Calculated properties

crystal & symmetry & case & method & remark & net magnetic moment μ [μ_B/atom] & lab value \\
\hline
Ba4FeTaO8 & Cmmm & - & r²SCAN & - & 0.00 & - \\
Mn$_6$RuPtN$_2$ & No. 123 & under biaxial strain of -1% in the (110) plane & PBE & doubtful & 1.20 & - \\
Sn$_2$FeNbO$_6$ & No. 25 & - & r²SCAN & - & 0.50 & - \\
PdCoOTe & No. 160 & with the lattice vectors of PdCoOSe & PBEsol & - & 0.40 & - \\
ZrMoCoSi2 & I-4m2 & - & LAK & - & 0.54 & - \\
Ca$_2$CoGe$_3$ & No. 191 & - & PBE & - & 0.22 & - \\
hcp Ni & P63/mmc & -1.5% biaxial strain in the (0001) plane & PBEsol & - & 0.63 & unstrained Ni (fcc, Fm-3m): saturation moment per atom = 0.6 μB \\
ZrNiSi$_2$ & No. 123 & with the lattice vectors of TiNiSi$_2$ & LAK & - & 0.00 & - \\
CoAg & No. 187 & - & r²SCAN & - & 0.91 & - \\
Fe$_3$NiB$_2$ & No. 63 & under biaxial strain of +2% in the (001) plane & WC & - & 0.99 & - \\
MnFePt$_3$Ni$_3$ & No. 25 & - & revPBE & - & 1.22 & - \\
Co$_2$GeSi & No. 11 & - & SCAN & - & 0.24 & - \\